Calculated properties

Formula, Space group, System, Method, Remark, Result
orthorhombic ordered Hg0.5Mg0.5Se, No. 59, -, vdW-DF2, -, volume per atom 31 Å3/atom
Ag3TeS3F, R3m, -, SevenNet-l3i5 (machine-learned potential), -, C44 4.25 GPa; VRH Poisson's ratio 0.412; polycrystalline longitudinal sound velocity 2.983 km s⁻¹; transverse acoustic velocity vT in polycrystalline form 1.155 km s⁻¹; elastic-constant Debye temperature TD 134.4 K
Mg2NiCd, Fm-3m, -, AM05, -, DOS near EF (about ±0.2 eV) 0.399 states/eV per atom; ⟨vF⟩ 8.470 10⁵ m/s
C20Br14N4, P-1, at 3 GPa, LDA, -, volume per atom 16 Å3/atom
tetragonal K2NaLaF6, No. 124, -, r2SCAN, -, volume per atom 18 Å3/atom
monoclinic Ca2GeS3, No. 15, -, r2SCAN, doubtful, average electron effective mass 0.62 m0
orthorhombic HfTi2VO8, No. 21, "+1.6% biaxial strain parallel to (100), zero out-of-plane strain", r2SCAN, -, largest on-site spin moment 0.952 Bohr magnetons; E_strain 6.965 meV/atom; mean biaxial stress (tension positive) 6.154 GPa
orthorhombic V11Ni, No. 71, -, PET-OMat-S (machine-learned potential), -, isotropic shear modulus μ (Hill approximation) 33.07 GPa; Young's modulus E in the Hill approximation 93.41 GPa; VRH Poisson's ratio 0.412; polycrystalline longitudinal sound velocity 5.838 km s⁻¹; transverse acoustic velocity vT in polycrystalline form 2.256 km s⁻¹; elastic-constant Debye temperature TD 322.4 K
tetragonal SbAl4N2As3, No. 119, -, HSE06, -, volume per atom 18 Å3/atom
Ti2Nb2MoNi, P4mm, -3% biaxial strain in the (110) plane, r2SCAN, -, DOS near EF (about ±0.2 eV) 0.986 states/eV per atom; E_strain 15.42 meV/atom; mean biaxial stress (tension positive) -6.040 GPa
tetragonal CoPtNi2Si4, No. 107, -, HISS, -, volume per atom 12 Å3/atom
orthorhombic Ga6AsSb5, No. 25, -, r2SCAN, -, volume per atom 28 Å3/atom